First-principles data

Q: What does r²SCAN on r²SCAN+rVV10 geometries give for a surface W atom (bonded to 10 W, and to 3 C of the adsorbate; level with the adsorbate-free surface's top heavy atom) beside intact adsorbed PhSH on W(110) (clean surface) (at a coverage of 0.88/nm²) (remark: at best metastable, as a reacted form is lower)?
A: The ground-state Bader charge of W is 0.34 e and the Bader charge of W with the core hole (hole charge included) is -0.26 e.

Task: estimate the r²SCAN result for a Zn atom (bonded to 4 O at 1.95 to 2.07 Å) in underdense amorphous InGaZnO4 of density 4.75 g/cm³ (quenched sample no. 3, free of defects) (remark: such values missed their lab check; a learned potential made the glass).
Answer: ⁶⁷Zn quadrupolar coupling constant C_Q 18.7 MHz and electric field gradient asymmetry parameter 0.87

Q: What does r²SCAN give for tungsten diffusing by the vacancy mechanism in NiAl in Pm-3m, No. 221 (on the Al sublattice, in a pair with one Al vacancy)?
A: The q_Bader(W) at the transition state is 0.74 e, the W magnetic moment at the saddle point is 0.0 μB, the relaxation volume ΔV_rel at the transition state is -0.6 Å³ and the shortest W-Ni interatomic distance at the saddle point is 2.37 Å.

Q: What does a mean-field microkinetic model on r²SCAN+rVV10//rev-vdW-DF2 (worse than guessing on published processes) give for the thermal ALD process for CoSi2 with Co2(CO)8 as the first precursor and SiH3Cl as the second reactant on Si-terminated CoSi2(111) (doses: 10 Pa for 2 s then 100 Pa for 10 s, with 5 s purges) (remark: this model missed its lab check; growth from the precursor alone may be false; the model has no sink for the precursor's carbon, so any that stays limits growth; some by-products' volatility is assumed; unlimited, CVD-like growth from an endless supply of gas, with solid C favoured)?
A: The net Co gain per ALD cycle at a substrate temperature of 400 °C is 7.6 atoms/nm² and the net Si gain per ALD cycle at a substrate temperature of 400 °C is 15 atoms/nm².

Q: What does r²SCAN+rVV10 give for wurtzite GaN with B on 4.17% of the cation sites ((0001) film at -3% biaxial strain, one quasi-random Ga46B2N48 cell)?
A: The volumetric mass density is 6.405 g cm⁻³, the effective polar phonon frequency normal to the c axis is 606 cm⁻¹ and the ω_eff,∥ of the polar phonons (∥ c) is 573 cm⁻¹.

Task: estimate the ωB97M-V//ωB97X-D3(BJ) result for gaseous Mo(PF3) (name: (trifluorophosphine)molybdenum) (remark: not checked against measurements; a ground state's spin is unsure; spin-contaminated).
Answer: vertical electron affinity 0.92 eV, adiabatic electron affinity (EA_a) 1.02 eV and vertical electron detachment energy of the anion 1.10 eV

Task: estimate the r²SCAN-D4//ωB97X-D3(BJ) result for the IrCl2(OH)⁻ + Cl dissociation channel of electron attachment to an isolated IrCl3(OH) molecule (remark: not checked against measurements).
Answer: E_th (thermochemical, 0 K) 0.12 eV

Q: What does PBE0-D3(BJ) give for the gas-phase reaction NH2Cl → NH2 + Cl (remark: not checked against measurements)?
A: The bond dissociation enthalpy at 298 K is 254.2 kJ/mol and the reaction entropy change at 298 K, 1 bar is 119 J/(mol K).

Q: What does harmonic transition-state theory on r²SCAN+rVV10//rev-vdW-DF2 give for the dissociation of adsorbed RuF into adsorbed Ru and F on Ru(0001) with 5.9 preadsorbed I atoms per nm² (surface cell area 1.02 nm²) (remark: the same calculation in rev-vdW-DF2 missed its lab check on clean surfaces' barriers; the barrier may be too high, as the path starts above the reactants' lowest state)?
A: The log10 of the forward rate coefficient in s⁻¹ at 200 °C is 6.3, the log10 of the forward rate coefficient in s⁻¹ at 300 °C is 7.5, the log10 of the forward rate coefficient in s⁻¹ at 400 °C is 8.4 and the log10 of the reverse rate coefficient in s⁻¹ per surface site at 300 °C, for unit coverages of the reacting species is 7.7.

Task: estimate the PBEsol on HSE06 geometries result for the model's 2 Si atoms bonded to three C and one H in the 4H-SiC in a stack of SiO2/4H-SiC(11-20) (remark: atoms' shifts narrowly missed their lab check; one small model of the interface; the frozen core made Si's shifts 12% too large in test molecules).
Answer: mean initial-state Si 2p binding-energy shift (relative to the mean line inside the 4H-SiC) -0.49 eV, lowest initial-state Si 2p binding-energy shift (relative to the mean line inside the 4H-SiC) -0.54 eV and highest initial-state Si 2p binding-energy shift (relative to the mean line inside the 4H-SiC) -0.45 eV

Task: estimate the PBEsol ΔSCF on r²SCAN+rVV10 geometries result for a C atom (bonded to 3 H and C; one of 3 alike) of intact adsorbed (2,4-dimethylpentadienyl)(ethylcyclopentadienyl)ruthenium on Mo(110) (clean surface) (at a coverage of 0.89/nm²) (remark: its lab check passed, but had no case like this; partly dissociated, with a bond stretched by over 18%; the hole is probably overscreened in this small cell; a charge-transfer final state, so the main line may lie higher).
Answer: C 1s XPS peak position on a Fermi-referenced binding-energy scale calibrated with one measured line 285.85 eV

Task: estimate the harmonic transition-state theory on RPBE//rev-vdW-DF2 result for scission of chemisorbed SiCl3F into adsorbed SiCl2F and adsorbed Cl on CsCl-type RuSi(110) with Ru/Si termination (remark: DFT didn't follow the whole path).
Answer: log10 of the reverse rate coefficient in s⁻¹ per surface site at 300 °C, for unit coverages of the reacting species -2.0 and reactive sticking coefficient at 300 °C (log10) -16.7

Task: estimate the rev-vdW-DF2 on r²SCAN+rVV10 geometries result for Sb single atom + V_S(top) + V_S(bottom), same column, in free-standing 1H-WS2 monolayer (remark: not checked against measurements).
Answer: activation energy for penetration of the sheet from the site where it lands 4.59 eV

Task: estimate the r²SCAN+rVV10//rev-vdW-DF2 result for Ta(CH3)2(NH3)Cl2* decomposition to Ta(CH3)2Cl2* and NH3* over the N-terminated (10-11) facet of epsilon-TaN (remark: the same calculation in rev-vdW-DF2 missed its lab check; a stray imaginary mode, so a lower structure may lie near).
Answer: intrinsic activation energy of the surface step, from the adsorbed reactant 0.93 eV

Task: estimate the r²SCAN+rVV10 result for the etch step (*Ge)2(*GeF)GeF + HF(g) → (*Ge)2GeF2 + *GeHF (HF breaking the Ge-Ge dimer bond) on Ge(100)-(2×1):F with one F per dimer atom (1.28 nm² surface cell).
Answer: change in surface-normal dipole per cell at the TS vs. the pre-reaction surface (outward positive) 0.26 e Å, charge q on the reacting F at the TS geometry by Hirshfeld partitioning -0.07 e, charge q on the reacting H at the TS geometry by Hirshfeld partitioning 0.16 e and change in outward dipole moment per cell from the initial surface to the adsorbed products 0.21 e Å

Task: estimate the harmonic transition-state theory on rev-vdW-DF2 result for the reaction AlCl3* → AlCl2* + Cl* on Al-terminated θ-CuAl2(001) precovered with 15.7 Al per nm² (surface cell area 1.46 nm²) (remark: this method missed its lab check on clean surfaces' barriers; may be too fast, as any rise to the separated fragments isn't counted).
Answer: log10 of the forward rate coefficient in s⁻¹ at 200 °C 10.7, log10 of the forward rate coefficient in s⁻¹ at 300 °C 11.1, log10 of the forward rate coefficient in s⁻¹ at 400 °C 11.3 and reactive sticking coefficient at 300 °C (log10) 0.0

Task: estimate the ωB97M-V//PBE0-D3(BJ) result for the gas-phase reaction Ga(NEt2)3 → GaH(NEt2)2 + EtN=CHMe (remark: not checked against measurements).
Answer: reaction enthalpy change, ΔH_rxn (298 K) 92.3 kJ/mol, ΔG_rxn at 298 K and 1 bar 34 kJ/mol, ΔG_rxn at 500 K and 1 bar -8 kJ/mol and ΔG_rxn at 700 K and 1 bar -51 kJ/mol

Q: What does r²SCAN+rVV10 give for the etch step (*Ge)(*Si)(*SiF)SiF + HF(g) → (*Si)(*SiF)SiF2 + *GeH (HF breaking the Si-Ge back bond; Ge in place of one of the site's Si neighbours) on Si(100)-(2×1):F with one F per dimer atom (1.18 nm² surface cell) (remark: not checked against measurements)?
A: The initial-state adsorption energy E_ad (negative for binding) is -0.41 eV and the product energy relative to the separated reactants is -0.66 eV.

Task: estimate the LDA result for gallium and niobium co-doped tetragonal-phase ZrO2 (P42/nmc), at 12.5% and 12.5% of cation sites, respectively (zero stress, one Zr24Ga4Nb4O64 special quasirandom structure (SQS)) (remark: not checked against measurements; the tetragonal cell is distorted, and is tetragonal only on average; the cell is held, and may deform if free).
Answer: ⟨ε_∞⟩ 5.62

Task: estimate the GGA-PBEsol result for Ti2Pd3 in Cmcm (r2SCAN structure, axes c < b < a).
Answer: Fermi velocity averaged over the Fermi surface 2.94 ×10⁵ m/s

Q: What does HSE06 on r²SCAN+rVV10 geometries give for layered hexagonal (held flat) Al0.67Sc0.33N with Ga on 16.7% of the cation sites (clamped to the wurtzite phase's (0001) plane at -1% biaxial strain, one quasi-random Al24Sc16Ga8N48 cell) (remark: this method missed its lab check)?
A: The calculated E_gap (counting any defect levels) is 2.8 eV.

Q: What does r²SCAN give for an O atom (bonded to 1 In and 3 Zn; 2.80 Å from the defect) at interstitial H (charge -1; as a hydroxyl; nearest metals Zn at 2.3 Å, In at 2.5 Å, In at 2.6 Å, In at 2.8 Å and In at 2.8 Å) in amorphous indium zinc oxide with an atomic In:Zn ratio of 1:1 (remark: such values missed their lab check; a learned potential made the glass; metals trap two of the electrons, and in HSE06 such forms are almost never as stable as charge +1; includes a lasting rearrangement of the glass)?
A: The ¹⁷O quadrupolar coupling constant C_Q is 2.11 MHz and the electric field gradient asymmetry parameter is 0.42.

Task: estimate the r²SCAN on HSE06 geometries result for the (Al_Si–H_i) defect complex in β-Si3N4 (charge -1, spin 1/2, about Cs symmetry, nucleus: N with 3 Si at 1.73 to 1.75 Å, 2.46 Å from the atom with the most spin) (remark: this charge is never the stable one).
Answer: ¹⁴N nuclear quadrupole coupling constant -2.27 MHz and Voronoi spin population of the atom 0.044 electrons

Task: estimate the one-shot HSE06 on r²SCAN+rVV10 orbitals and geometries result for a freestanding ZnO thin film with (10-10) orientation and 6 cation layers derived from the wurtzite structure (P63mc) (2×1 in-plane cell, uptake of 5 H2O per face per 34 Å²) (remark: this method missed its lab check; some molecules are loosely bound and turn easily; sensitive to the arrangement of H; the k-mesh can miss a band edge).
Answer: depth of the bulk valence band maximum below the average of the two surface vacuum levels 7.38 eV